First-principles data

When the initial uptake of bis(cyclopentadienyl)dimethylhafnium with no inhibitor on bare W(110) versus amorphous Si3N4 with 4.3 NH2 and 4.3 NH per nm² (precursor partial pressure 10 Pa) is calculated with transition-state theory on rev-vdW-DF2//r²SCAN+rVV10 (no better than guessing on published processes) (remark: this method missed its lab check on sticking probabilities; first steps on ideal surfaces, not a film's selectivity; one patch of a glass that a learned potential made; the slab has a lower form; this approach missed its lab check on selectivity; uptake on W(110) may be too high), the log10 of the uptake rate on W(110) over that on Si3N4 (150 °C) is 9.5, the log10 of the uptake rate on W(110) over that on Si3N4 (250 °C) is 9.0 and the log10 of the uptake rate on W(110) over that on Si3N4 (350 °C) is 8.7.